First-principles data

HSE06 predicts that a neutral carbon-site vacancy in LaScC in Pmmn, No. 59 (36-atom supercell, referenced to the pure elements) (remark: doubtful: it includes the strain energy of another functional's geometry) has a formation enthalpy of 1.4 eV.
rVV10 predicts that a freestanding sheet of ZrTi3Te8 in R-3m, No. 166 (1-layer) has a cleavage energy E_cl of 0.4 J/m^2.
r2SCAN predicts that nitrogen replacing oxygen (site 1 of 2) in CdBi2PbO6 in R3, No. 146 (site fraction 1/24) has a substitution energy of 4.4 eV.
HSE06 predicts that molybdenum replacing tin in scrutinyite-type stannic oxide (site fraction 1/8) has a unit-cell parameter a of 4.707 Å, a b-axis length of 5.713 Å, a unit-cell edge length c of 5.242 Å, a ⟨d_NN⟩ (dopant site, 6-fold coordination) of 2.029 Å and a ΔV/V (per-atom volumes) of -0.409 %.
r2SCAN gives the (001) surface of Hf2Ir in I4/mmm (10.4 Å film) a mean distance to the closest neighbouring atom of 2.756 Å, a film thickness (nucleus to nucleus) of 8.397 Å and a shortest interatomic contact of 2.684 Å.
r2SCAN gives gallium replacing tin (site 2 of 3) in La2IrSn8 in Cmmm, No. 65 (site fraction 1/24) a unit-cell parameter a of 6.713 Å, a b-axis length of 6.715 Å, a unit-cell edge length c of 12.48 Å, a ⟨d_NN⟩ (dopant site, 12-fold coordination) of 3.312 Å and a ΔV/V (per-atom volumes) of -0.829 %.
EAM (force field) gives MoCuAl4 in P4/mmm, No. 123 (remark: doubtful: it relaxed to a cell whose proportions differ from the given one's by over 8%; without LO-TO splitting) a maximum zone-center phonon frequency (no LO-TO splitting) of 273 cm⁻¹.
HSE12 predicts that a neutral Te vacancy in Pt2Se3Te in P2/m (24-atom cell) has a density of states within about 0.4 eV of the Fermi energy of 0.217 states/eV per atom.